Simulation summary

[PBE0] Sr4Zn2SbAsBi2 (Cm): calculated band gap = 1.2 eV
[r2SCAN+rVV10] CaNiSn2Ge (I4mm): enthalpy of formation = -0.4 eV/atom
[DFT-PBEsol] WPtCaO6 (P312): calculated smallest valence-to-conduction band gap at the same k-point = 2.002 eV
[DFT-PBEsol] Al3AgLa2CaGe2 (Amm2): calculated band gap = 0.0 eV
[DFT (r2SCAN)] MgCdPt2In2 (P-4m2), -1% biaxial strain in the (001) plane: density of states N(E) averaged over approximately E_F ± 0.2 eV = 0.393 states/eV per atom, avg. in-plane stress (+ = tension) = -1.130 GPa
[PBEsol0+SOC] SrBaS2O8 (R-3), under an applied pressure of 10 GPa: lowest optical phonon frequency at Γ (imaginary shown as negative) = -27.86 cm⁻¹
[DFT-PBEsol] Ga2Au2HfBa (Amm2): density of states N(E) averaged over approximately E_F ± 0.4 eV = 0.453 states/eV per atom
[DFT-PBEsol] ZnMg2PbSeTe3 (Amm2), keeping the HgMg2ZnSeTe3 lattice: density of states N(E) averaged over approximately E_F ± 0.2 eV = 0.217 states/eV per atom
[hybrid DFT (HSE06)] Na3AgAu2C6 (C2/m): calculated band gap = 1.8 eV
[RPA@r2SCAN] CaSrO2 (P-4m2): mixing enthalpy with respect to F-43m CaO and F-43m SrO = 11.74 meV atom⁻¹
[DFT-PBEsol] AgNa2Br3 (Immm): VRH shear modulus G = 11.42 GPa, isotropic Young's modulus in the Voigt–Reuss–Hill (VRH) scheme = 30.22 GPa, ν_H = 0.323, polycrystalline longitudinal elastic wave velocity v_l = 3.156 km s⁻¹, transverse sound velocity v_t of the polycrystalline aggregate = 1.613 km s⁻¹
[DFT-PBEsol] PtIr2 (Immm) (remark: without LO-TO splitting): ω_max(Γ) = 169 cm⁻¹